DFT results

DFT-r2SCAN predicts that hexagonal MgNiP (P-62m) has a formation energy of -0.63 eV per atom.

DFT-r2SCAN predicts that orthorhombic SrMg₂MnSe₄ (Cmcm) has a formation energy of -1.47 eV per atom.

DFT-r2SCAN gives tetragonal Li₂AcAlO₄ (I-42m) a formation energy of -2.97 eV per atom.

DFT-r2SCAN gives TaSnSb (Fddd) a formation energy of -0.08 eV per atom.

r2SCAN+rVV10 gives La3P2S (Immm) a formation energy of -2.09 eV per atom.

DFT-r2SCAN gives Sc6Si2Te3Se (C2/m) a formation energy of -1.28 eV per atom.

DFT-r2SCAN predicts that Zr2CuGe4 (Cmcm) has a formation energy of -0.56 eV per atom.

DFT-r2SCAN gives Hf3FeIr2 (Cmmm) a formation energy of -0.74 eV per atom.

DFT-r2SCAN gives hexagonal ErCuGe (P6₃mc) a formation energy of -0.77 eV per atom.

DFT-r2SCAN gives tetragonal Y₃Ni₄B₄N₃ (I4/mmm) a formation energy of -1.06 eV per atom.

DFT-r2SCAN predicts that hexagonal RhInGa (P-62m) has a formation energy of -0.44 eV per atom.

DFT-r2SCAN predicts that tetragonal Sr₂Rh₄AgSn₃ (P-4m2) has a formation energy of -0.55 eV per atom.